{"compound": "Mo2W", "space_group": "Cmmm", "method": "PBEsol", "mean density of states in a window of roughly ±0.2 eV centred on EF [states/eV per atom]": 0.564}
{"compound": "tantalum carbide (TaC)", "system": "(110)-oriented film, t ≈ 9 Å, outermost Ta atoms replaced with Nb", "method": "r²SCAN", "mean density of states in a window of roughly ±0.2 eV centred on EF [states/eV per atom]": 0.324}